## NaBiS$_{2}$ (sodium bismuth sulfide) in I4$_{1}$/amd
PBE results
volumetric mass density: 5.13 g/cm3
E$_{hull}$ (compound itself excluded from the hull): 26 meV atom⁻¹
atomisation energy per atom: 3.17 eV/atom

## monoclinic calcium carbide-II
r²SCAN results
volumetric mass density: 2.21 g/cm3
E$_{hull}$ (compound itself excluded from the hull): 90 meV atom⁻¹
atomisation energy per atom: 5.91 eV/atom
experiment: density 2.17 g/cm³ (II, X-ray density)

## Au2 Mn1 in I4/mmm
r²SCAN results
volumetric mass density: 14.84 g/cm3
E$_{hull}$ (compound itself excluded from the hull): -23 meV atom⁻¹
atomisation energy per atom: 3.66 eV/atom
density of states at the Fermi energy: 0.32 per eV per atom
experiment: density 15.33 g/cm³ (body-centred tetragonal, powder, Debye-Scherrer X-ray diffraction)

## Fe1 O6 Pb2 V1 in Amm2
r²SCAN+U results
volumetric mass density: 8.08 g/cm3

## B1 Mn1 Nb1 in Cmcm
r²SCAN results
volumetric mass density: 7.10 g/cm3
E$_{hull}$ (compound itself excluded from the hull): 82 meV atom⁻¹
atomisation energy per atom: 5.77 eV/atom
density of states at the Fermi energy: 0.51 per eV per atom

## Fe5 Si2 V1 in P4/mmm
r²SCAN results
volumetric mass density: 7.23 g/cm3
E$_{hull}$ (compound itself excluded from the hull): 14 meV atom⁻¹
atomisation energy per atom: 4.94 eV/atom
density of states at the Fermi energy: 0.62 per eV per atom

## Ba1 Bi2 Mg1 Zn1 in P3m1
r²SCAN results
volumetric mass density: 6.56 g/cm3
E$_{hull}$ (compound itself excluded from the hull): 32 meV atom⁻¹
atomisation energy per atom: 2.58 eV/atom
density of states at the Fermi energy: 0.01 per eV per atom

## CuSO4 in Pnma
r²SCAN results
volumetric mass density: 3.89 g/cm3
E$_{hull}$ (compound itself excluded from the hull): -62 meV atom⁻¹
atomisation energy per atom: 4.25 eV/atom
experiment: density 3.89 g/cm³ (chalcocyanite, calculated from the cell, X-ray cell), cohesive energy 2385.2 kJ/mol (298.15 K, atomisation enthalpy at 298 K)

## Co2Fe2O7 in C2
r²SCAN+U results
volumetric mass density: 3.89 g/cm3

## monoclinic vanadium dioxide in P2$_{1}$/c
r²SCAN+U results
volumetric mass density: 4.64 g/cm3
experiment: density 4.65 g/cm³ (monoclinic, X-ray density)

## As6 Mg4 Mn5 O24 in P2$_{1}$/c
r²SCAN+U results
volumetric mass density: 4.08 g/cm3
E$_{hull}$ (compound itself excluded from the hull): 15 meV atom⁻¹

## Ac2 S2 Se1 in P$\bar{3}$m1
r²SCAN+D4 results
volumetric mass density: 6.52 g/cm3
E$_{hull}$ (compound itself excluded from the hull): 22 meV atom⁻¹

## Na$_{3}$BO$_{3}$ (sodium orthoborate) in P6$_{3}$/m
PBE results
volumetric mass density: 2.39 g/cm3
E$_{hull}$ (compound itself excluded from the hull): 30 meV atom⁻¹
atomisation energy per atom: 4.63 eV/atom

## F12 La1 Ni4 in Im$\bar{3}$
r²SCAN results
volumetric mass density: 4.49 g/cm3
E$_{hull}$ (compound itself excluded from the hull): 57 meV atom⁻¹
atomisation energy per atom: 4.60 eV/atom
density of states at the Fermi energy: 1.20 per eV per atom

## P1 Re2 in Pnma
r²SCAN results
volumetric mass density: 16.37 g/cm3
E$_{hull}$ (compound itself excluded from the hull): -54 meV atom⁻¹
atomisation energy per atom: 6.46 eV/atom
density of states at the Fermi energy: 0.42 per eV per atom
experiment: density 16.387 g/cm³ (X-ray)

## RbFeCl3 in I4/mcm
r²SCAN results
volumetric mass density: 3.38 g/cm3
E$_{hull}$ (compound itself excluded from the hull): 10 meV atom⁻¹
atomisation energy per atom: 3.46 eV/atom